1. GaAs (F-43m) with Zn on 6.25% of the Ga sites (1.4×10²¹ cm⁻³), periodic array of neutral dopants, at the undoped r2SCAN lattice, no spin-orbit coupling: TASK on r2SCAN geometries (remark: not checked against measurements) valence band maximum minus Fermi energy for the pristine crystal with an equal number of holes in the rigid-band picture 0.364 eV, density of states at the Fermi energy for a rigid-band model of the pristine host with equal hole density 6.1e+21 per eV per cm³
2. Sn adsorbed on free-standing single-layer 2H-MoSe2: HSE (remark: a charge is only barely stable; such values missed their lab check) (+/2+) charge transition level above the VBM 0.01 eV, (+/2+) charge transition level below the CBM 1.96 eV, CTL (+2/+1) w.r.t. vacuum -5.71 eV
3. the gas-phase reaction Pd(EtCp)2 → Pd(EtCp) + EtCp: ωB97M-V//PBE0-D3(BJ) (remark: not checked against measurements; a ground state's spin is unsure) bond dissociation energy at 298 K (as an enthalpy) 233.1 kJ mol⁻¹, reaction free energy at 298 K and 1 bar 173 kJ mol⁻¹, reaction free energy at 500 K and 1 bar 131 kJ mol⁻¹, reaction free energy at 700 K and 1 bar 89 kJ mol⁻¹
4. clean (111) surface of bixbyite Y2O3, reaction Y* + CH3OH(g) → Y(OCH3)* + H* (on O) at a top Y atom (originally bonded to 5 O), 1.94 nm² slab cell: ωB97M-V//r2SCAN+rVV10 (remark: not checked against measurements; a state may be metastable) reaction energy for uptake of the ligand -0.55 eV
5. amorphous Si3N4 with 4.3 NH2 and 4.3 NH per nm², carrying the product of Ru(chd)(CO)3 → Ru(chd)(CO)2* + CO, reaction Ru(chd)(CO)2* + H2 → Ru(chd)(CO)(H2)* + CO (with the co-reactant's H-H bond parted), in-plane cell area 1.16 nm²: rev-vdW-DF2//r2SCAN+rVV10 (remark: not checked against measurements; its edge-sharing tetrahedra may be unusually reactive; one patch of a glass that a learned potential made; the slab has a lower form) ΔE_r for forming the adsorbed products from the non-interacting reactants 1.18 eV, ΔE_rxn (separated reactants → separated products) 1.45 eV, gaseous product desorption energy 0.27 eV
6. Ruddlesden-Popper phase Sr2TiO4 with 2 La-for-Sr and 2 Al-for-Ti substitutions per 4 formula units, lowest arrangement found, stress-free, space group Pmma: LDA (remark: not checked against measurements) computed bandgap energy 3.10 eV
7. otherwise H-covered Ge(001)-2×1 under +1.5% in-plane strain, reaction Cl* + H* → HCl(g) (recombinative desorption; both atoms leave one Ge atom) with both atoms from the first of two neighbouring top atoms that aren't dimerised (GeH-Cl and GeH-H), in-plane supercell area 2.64 nm²: transition-state theory on ωB97M-V//r2SCAN+rVV10 (remark: r2SCAN+rVV10 missed its lab check on barriers) log10 of k in 1/s for the activated step at a temperature of 300 °C -5.3, log10 of k in 1/s for the activated step at a temperature of 400 °C -2.5, log10 of k in 1/s for the activated step at a temperature of 500 °C -0.3
8. amorphous InGaZnO4, O atom (neighbours Ga at 1.85 Å (which has 4 O), Ga at 1.86 Å (4 O), In at 2.13 Å (4 O); 2.95 Å from the defect) at an O vacancy (charge 0; the missing O was bonded to 3 In and 1 Ga; nearest metals In at 1.5 Å, In at 2.1 Å, Ga at 2.5 Å, In at 2.8 Å and Ga at 3.5 Å): LAK on r2SCAN geometries (remark: such values missed their lab check; a learned potential made the glass) C_Q(¹⁷O) 6.05 MHz, quadrupolar asymmetry 0.39
9. freestanding (0001)-oriented α-Al2O3 (corundum structure, R-3c) film 8 cation layers thick, Miller indices based on a 4.8 × 4.8 × 13.0 Å unit cell, replacement of 3 O with 2 N, 1 such per 20 Å² cell on each surface: r2SCAN+rVV10 (remark: not checked against measurements; it may have no barrier to the lower form; only metastable) ⟨q_Bader⟩ of cations in cation layer 7 (numbered from the higher-E_vac side) 2.47 e, ⟨q_Bader⟩ of cations in cation layer 8 (numbered from the higher-E_vac side) 2.44 e
10. Mo(N(CH3)2)2 adsorbed on Si-terminated hexagonal MoSi2(10-11): optB88-vdW//rev-vdW-DF2 (remark: the same calculation in rev-vdW-DF2 missed its lab check) formation energy relative to Mo(s), CH4(g), NH3(g) and H2(g) 2.31 eV
11. RuAl intermetallic (Pm-3m), ledge along [011] on the (100) surface terminated by the Al layer, unreconstructed, one layer high, from the vicinal (2 -1 1) surface with terraces 4.2 Å wide, second lowest-energy edge termination in PBEsol at midway chemical potentials, whose least coordinated atom is Al with 4 neighbours, with 1 more Al atom per period than the crystal and its terraces would have, for the Ru atom with 11 neighbours within 3.09 Å: GGA-PBEsol atomic shift from the bulk-truncated position perpendicular to the vicinal plane (positive toward the vacuum) 0.04 angstrom, average change from bulk in the lengths of bonds to neighboring atoms -1.1 %, mean energy of the filled d states (E_F set to zero) -2.63 eV
12. OH-terminated a-WO3 (4.1 OH/nm²) as a model for tungsten native oxide, reaction MoOCl4 → MoOCl3* + Cl*, lateral cell area 1.46 nm², under 10 Pa of gas: transition-state theory on rev-vdW-DF2//r2SCAN+rVV10 (remark: this method missed its lab check on sticking probabilities; one patch of a glass that a learned potential made; with estimated vibrations) log10[k(250 °C)/s⁻¹] for the adsorbed precursor state reacting 6.2
13. (01-12) face of α-AlF3 after addition of one AlF3 formula unit, reaction Al* + 3 F* + 3 HI(g) → AlI3(g) + 3 HF(g) at the added Al atom (originally bonded to 5 F), 1.92 nm² slab cell: RPBE//r2SCAN+rVV10 (remark: r2SCAN+rVV10 missed its lab check on which materials etch) overall reaction energy, normalised to the number of atoms removed 2.64 eV
14. gaseous NbCl4(NCO), name: tetrachloro(isocyanato)niobium: ωB97M-V//ωB97X-D3(BJ) Nb-centred 4d character of the orbital holding the additional electron in the structurally relaxed anion 66 %, Cl-centred 3p character of the orbital holding the additional electron in the structurally relaxed anion 27 %, proportion of the added electron's orbital lying outside the occupied shells of the free atoms at the optimized anion geometry 7 %, r_rms of the extra electron's orbital in the relaxed anion 1.6 angstrom
15. amorphous-phase SiO2, θ(F) = 4.1 nm⁻², reaction Si* + F* + HCl(g) → SiCl* + HF(g) at a top Si atom (originally bonded to 3 O and 1 F), 1.45 nm² slab cell: r2SCAN+rVV10 (remark: not checked against measurements; one patch of a glass that a learned potential made) reaction energy for uptake of the ligand 0.58 eV
16. SnCl4 adsorbed on bare Ru(0001), coverage 0.99 per nm², reacted: split into Sn (on Ru) and 4 × Cl (on Ru), 4 Sn-Cl bonds opened: r2SCAN+rVV10 (remark: this method missed its lab check) adsorption energy of the reacted state relative to the gas-phase molecule (negative if exothermic) -6.96 eV
17. Co/Si-terminated CoSi(100) with adsorbed cyclo-CH(SiI)CHCHCHCH: optB88-vdW//rev-vdW-DF2 (remark: the same calculation in rev-vdW-DF2 missed its lab check) formation energy relative to HI(g), SiH4(g), CH4(g) and H2(g) 2.79 eV
18. ZnO (zinc oxide), RTA, 300 K: r2SCAN + Boltzmann transport (3- and 4-phonon and isotope scattering) phonon mean free path Λ corresponding to a normalized cumulative thermal conductivity of 10% 16 nm, phonon mean free path Λ corresponding to a normalized cumulative thermal conductivity of 50% 110 nm, phonon mean free path Λ corresponding to a normalized cumulative thermal conductivity of 90% 1900 nm
19. gaseous CClI2⁻, singlet, anion of: chlorodiiodomethyl radical: ωB97X-D3(BJ) C partial atomic charge (Hirshfeld) -0.26 e, Cl partial atomic charge (Hirshfeld) -0.20 e, Hirshfeld partial charge on each iodine atom -0.27 e
20. a shorted capacitor of polar (Pca21) HfO2 (001) between W(110) electrodes, 6 cation planes thick, bcc W strained to fit the film, abrupt single-domain model, polarization counted from cubic fluorite: RPBE on r2SCAN+rVV10 geometries (remark: not checked against measurements; the film is so thin that its interfaces distort its middle) E_z in the film (+z along the out-of-plane polarization) 2.0 MV/cm
21. reaction SiH4* → SiH3* + H* on Si-terminated ZrSi2(021) (axes c < a < b): harmonic transition-state theory on rev-vdW-DF2 (remark: this method missed its lab check on barriers; DFT didn't follow the whole path) log10 k_fwd (s⁻¹) at 200 °C 10.3, log10 k_fwd (s⁻¹) at 300 °C 10.5, log10 k_fwd (s⁻¹) at 400 °C 10.7, log10 of the reverse rate constant in s⁻¹ at 300 °C, per site at unit coverages -0.4, log10 of the reactive sticking probability at 300 °C -1.6
22. OH adsorbed on the clean Mo(110) surface, 0.89 intact molecules per nm²: RPA@PBEsol//r2SCAN+rVV10 (remark: not checked against measurements) adsorption energy, defined as E(adsorbate/surface) − E(surface) − E(free adsorbate) -4.07 eV
23. H_i in a-Ga-Zn-O (Ga:Zn = 5:1), 174-atom cell, configuration 4: HSE06 (relaxed in HSE06) (remark: a learned potential made the glass; the activation energy is too high, to judge by measurements) percolation threshold energy for long-range hopping above the most stable site, charge state +1 1.66 eV
24. Al-for-Ta substitution in the TaN(001)/a-HfO2/TaN(001) stack, outermost electrode layer at interface 1, site coordinated by 5 N + 1 O, 8.0×10¹³ cm⁻²: HSE (remark: one site in one model; a hybrid's energy for a metal is a doubtful reference; not checked against measurements) formation energy at the electrode's Fermi level (against fcc Al and bcc Ta) -0.45 eV